Computed values

Sc2Sb2SeTe5 (space group Pm) by PBEsol (remark: doubtful: it includes the strain energy of another functional's geometry) → ΔHf -0.71 eV per atom
K4SbTaO6 (space group P3), -1.5% uniaxial strain along [0001] by PBE → lowest optical phonon frequency at Γ (imaginary shown as negative) 59.57 1/cm
Rb6TiCrO7 (space group Pc) by r2SCAN → largest single-site spin moment (m_max) 1.820 μ_B
ScTeCl, isolated sheet by HSE06 → VBM depth below vacuum 7.51 eV
TiNbCo4 (space group R-3m), +2.25% shear strain between [1-100] and [0001] by PBEsol → average DOS within approximately ±0.4 eV of the Fermi level 1.415 states/eV per atom, E_strained − E_unstrained 2.144 meV atom⁻¹, shear stress 2.524 GPa
K3Mo2O7I (space group P63/mmc) by PBEsol → calculated bandgap 2.81 eV
wurtzite AlAs (space group P63mc) by PET-OMAD-S (machine-learned potential) → Hill-averaged shear modulus GH 35.32 GPa, VRH Young's modulus 90.76 GPa, elastic stiffness coefficient c11 121.8 GPa, elastic stiffness coefficient c12 52.87 GPa, elastic stiffness coefficient c13 35.53 GPa, elastic stiffness coefficient c33 141.2 GPa [measured: AlAs (F-43m): shear modulus = 44 GPa, Young's modulus = 116 GPa]
Li3Al2 (space group R-3m), +3% biaxial strain in the (0001) plane by RPBE → average DOS within approximately ±0.2 eV of the Fermi level 0.212 states/eV per atom, E_strained − E_unstrained 10.09 meV atom⁻¹, ⟨σ∥⟩ (tension positive) 3.184 GPa